Calculated properties

Calculations on interstitial palladium atom at the Frank partial dislocation bounding an extrinsic stacking fault in cubic Si (space group Fd-3m) (Burgers vector 1/3⟨111⟩, line along ⟨110⟩, fault plane (111), core structure: 5/7 ring, with every atom fourfold, one defect per 15.4 Å of line) with DFT (r2SCAN) (remark: this method missed its lab check) yield a segregation energy to the dislocation for charge state 0, sign chosen so that positive means attraction of 1.04 eV. With DFT (r2SCAN), we obtain for interstitial beryllium at the 30° Shockley partial with an gallium core in cubic GaAs (space group F-43m) (Burgers vector 1/6⟨112⟩, line along ⟨110⟩, glide plane (111), core structure: glide set, with its core atoms paired along the line, one defect per 16.0 Å of line) (remark: this method missed its lab check in Si; the core shifts or is rebuilt, so it depends on the defects' spacing; includes the potential of a charged line, which depends on the cell) a defect–dislocation interaction energy, attraction counted as positive, Fermi energy 0.18 eV above the valence band edge of 1.41 eV and a defect–dislocation interaction energy, attraction counted as positive, Fermi energy 0.88 eV above the valence band edge of 1.34 eV. Calculations on O_C at the Si core of the vacancy-type Frank partial in hexagonal SiC (space group P6$_{3}$mc) (4H polytype, b = 1/4[0001], line direction ⟨11-20⟩, fault plane (0001), lowest-energy core found, one defect every 12.3 Å along the line) with HSE06 on r2SCAN geometries (remark: the same calculation in r2SCAN missed its lab check in Si) yield a defect–dislocation binding energy at midgap E$_{F}$, q = 0 at the core and q = +2 in the bulk, positive for attraction of 1.49 eV, a segregation energy to the dislocation for charge state +2, sign chosen so that positive means attraction of 0.78 eV, a segregation energy to the dislocation for charge state +1, sign chosen so that positive means attraction of 1.90 eV and a segregation energy to the dislocation for charge state 0, sign chosen so that positive means attraction of 2.80 eV. Calculations on substitutional Ge on the C site at the 90° Shockley partial dislocation in cubic C (space group Fd-3m) (Burgers vector 1/6⟨112⟩, line along ⟨110⟩, glide plane (111), core structure: glide set, with the double-period reconstruction, one defect per 10.1 Å of line) with dielectric-dependent r2SCAN hybrid on r2SCAN geometries (remark: the same calculation in r2SCAN missed its lab check in Si) yield a segregation energy to the dislocation for charge state 0, sign chosen so that positive means attraction of 3.25 eV. With DFT (r2SCAN), we obtain for O substituting for P at the P core of a 30° Shockley partial in cubic GaP (space group F-43m) (Burgers vector 1/6⟨112⟩, line along ⟨110⟩, glide plane (111), core structure: glide set, with its core atoms paired along the line, one defect per 15.4 Å of line) (remark: this method missed its lab check in Si; includes the potential of a charged line, which depends on the cell) a defect–dislocation interaction energy, attraction counted as positive, Fermi energy 0.29 eV above the valence band edge of 0.90 eV and a defect–dislocation interaction energy, attraction counted as positive, Fermi energy 1 eV above the valence band edge of 2.32 eV. Calculations on Pd interstitial at the perfect screw (0°) dislocation in cubic Ge (space group Fd-3m) (Burgers vector 1/2⟨110⟩, line along ⟨110⟩, core structure: glide set, reconstructed with a double period, one defect per 16.1 Å of line) with HSE06 on r2SCAN geometries (remark: the same calculation in r2SCAN missed its lab check in Si; an electronic state is unsure) yield a segregation energy to the dislocation for charge state 0, sign chosen so that positive means attraction of 1.15 eV. Calculations on H_N at a c-type screw threading dislocation in hexagonal AlN (space group P6$_{3}$mc) (b = [0001], u = [0001], lowest-energy core of those found, linear defect density 1/(10.0 Å)) with HSE06 on r2SCAN geometries (remark: the same calculation in r2SCAN missed its lab check in Si) yield a defect–dislocation binding energy at midgap E$_{F}$, q = 0 at the core and q = +2 in the bulk, positive for attraction of 4.45 eV, a segregation energy to the dislocation for charge state +2, sign chosen so that positive means attraction of 3.60 eV, a segregation energy to the dislocation for charge state 0, sign chosen so that positive means attraction of 5.16 eV and a segregation energy to the dislocation for charge state -1, sign chosen so that positive means attraction of 6.05 eV. With DFT (r2SCAN), we obtain for interstitial Na at the threading screw (c-type) dislocation in hexagonal GaN (space group P6$_{3}$mc) (b = [0001], u = [0001], lowest-energy core of those found, linear defect density 1/(10.4 Å)) (remark: this method missed its lab check in Si) a segregation energy to the dislocation for charge state +1, sign chosen so that positive means attraction of 1.66 eV.